Computed values

Task: estimate the r2SCAN meta-GGA result for the Ga0.6Hf0.4O1.7/AlGaAs2 interface (remark: a learned potential made the glass; this method failed its lab check).
Answer: insulator density 6.637 g/cm³ and insulator's optical permittivity 3.591

Task: estimate the r2SCAN meta-GGA result for the Ga0.8Si0.2O1.16N0.29/monolayer MoTe2 interface (remark: a learned potential made the glass; this method failed its lab check).
Answer: insulator density 4.208 g/cm³ and insulator's optical permittivity 3.296

Task: estimate the r2SCAN meta-GGA result for amorphous Ta0.8Y0.2O2.3 on monolayer WS2 (remark: a learned potential made the glass; this method failed its lab check).
Answer: insulator density 7.007 g/cm³ and insulator's optical permittivity 3.989

Q: What does r2SCAN meta-GGA give for the Si0.7Tm0.3O1.85/GaN interface (remark: a learned potential made the glass)?
A: The insulator density is 3.991 g/cm³ and the insulator's optical permittivity is 2.495.

Task: estimate the r2SCAN meta-GGA result for the Sm0.6Ga0.4O1.5/4H-SiC interface (remark: a learned potential made the glass).
Answer: insulator density 6.316 g/cm³ and insulator's optical permittivity 3.678

Q: What does r2SCAN meta-GGA give for the Si0.8Hf0.2O2/monolayer WSe2 interface (remark: a learned potential made the glass; this method failed its lab check)?
A: The insulator density is 3.265 g/cm³ and the insulator's optical permittivity is 2.344.

Task: estimate the r2SCAN meta-GGA result for the Zr0.9Hf0.1O1.71N0.19/AlGaAs2 interface (remark: a learned potential made the glass; this method failed its lab check).
Answer: insulator density 5.566 g/cm³ and insulator's optical permittivity 4.765

Task: estimate the r2SCAN meta-GGA result for the Sm0.9Ta0.1O1.6/GaN interface (remark: a learned potential made the glass).
Answer: insulator density 7.264 g/cm³ and insulator's optical permittivity 4.015